DFT results

When P solute atom at an Ru lattice site, coherent TB on (101̄1), in hexagonal Ru (space group P6₃/mmc) is calculated with RPBE on r2SCAN geometries (remark: not checked against measurements), the segregation energy at the smaller site in the fault plane (negative = bound) is -1.047 eV.

When Fe substituting for Al at the (111) antiphase boundary in cubic Al₃Sc (space group Pm3̄m) (fault vector 1/2[11̄0]) is calculated with DFT-r2SCAN (remark: not checked against measurements), the E_seg at the site nearest the fault plane, negative for binding is 0.255 eV, the segregation energy at the lowest-energy site near the fault (negative = bound) is -0.203 eV and the change in fault energy per 1% of sites, estimated for a dilute random solid solution is 7.9 mJ/m².

When C on Si's site at the extrinsic stacking fault on (111) in Si (space group Fd-3m) (charge 0) is calculated with DFT-r2SCAN (remark: not checked against measurements), the E_seg at the site nearest the fault plane, negative for binding is 0.024 eV, the segregation energy at the lowest-energy site near the fault (negative = bound) is 0.005 eV and the change in fault energy per 1% of sites, estimated for a dilute random solid solution is -2.0 mJ/m².

When S substituting for Si at the (110) stacking fault in tetragonal MoSi₂ (space group I4/mmm) (fault vector 1/4[11̄1]) is calculated with DFT-r2SCAN (remark: not checked against measurements), the E_seg at the site nearest the fault plane, negative for binding is 0.436 eV and the segregation energy at the lowest-energy site near the fault (negative = bound) is 0.065 eV.

We ran PBEsol on r2SCAN geometries on interstitial H at the coherent twin boundary on (111) in C (space group Fd-3m) (charge +1) (remark: not checked against measurements) and found that its defect–fault interaction energy at the energetically preferred fault site, negative if attractive is -0.234 eV.

When Li on Zn's site at the prismatic stacking fault on (11-20) in ZnO (space group P63mc) (with a shift of 1/2[1-101], charge -1) is calculated with PBEsol on r2SCAN geometries (remark: not checked against measurements), the E_seg at the site nearest the fault plane, negative for binding is -0.029 eV.

We ran RPBE on rescaled rev-vdW-DF2 geometries on Si-terminated MnP-type RhSi(011) with one Si atom replaced by W at a depth of 1.4 Å (b < a < c setting) (remark: the same calculation in rev-vdW-DF2 missed its lab check on pure metals; a whole plane shifted sideways, so it may depend on the slab's size; reference state: a whole plane shifted sideways, so it may depend on the slab's size) and found that its impurity segregation energy, E(this site) − E(same site type 4.2 Å deep) is -0.16 eV.

We ran DFT-r2SCAN on Co on Cd's site at the intrinsic stacking fault on (111) in CdTe (space group F-43m) (charge 0) (remark: not checked against measurements) and found that its E_seg at the site nearest the fault plane, negative for binding is 0.023 eV, its segregation energy at the lowest-energy site near the fault (negative = bound) is 0.004 eV and its change in fault energy per 1% of sites, estimated for a dilute random solid solution is 0.3 mJ/m².

We ran rev-vdW-DF2 on Si/Ti-terminated Ti₅Si₃(0001) with one Ti atom 1.1 Å below the surface replaced by W (remark: this method missed its lab check on pure metals; reference state: not fully relaxed) and found that its impurity segregation energy, E(this site) − E(same site type 3.8 Å deep) is 0.05 eV.

When Hf on Cu's site at the intrinsic stacking fault on (111) in Cu (space group Fm-3m) is calculated with PBEsol on r2SCAN geometries (remark: not checked against measurements), the E_seg at the site nearest the fault plane, negative for binding is -0.035 eV.

When Ge substituting for In at the (110) antiphase boundary in cubic InAs (space group F4̄3m) (after a lateral shift from the ideal structure, charge state +1) is calculated with DFT-r2SCAN (remark: not checked against measurements; the reference site may not be converged), the E_seg at the site nearest the fault plane, negative for binding is -0.402 eV.

When Mn substituting for Ru at the unstable stacking fault for [001] slip on the (110) plane of cubic RuAl (space group Pm3̄m) is calculated with DFT-r2SCAN (remark: not checked against measurements; this method probably overstates the magnetism; the straight path's top, though a path that relaxes sideways is lower), the E_seg at the site nearest the fault plane, negative for binding is 0.162 eV and the segregation energy at the lowest-energy site near the fault (negative = bound) is -0.108 eV.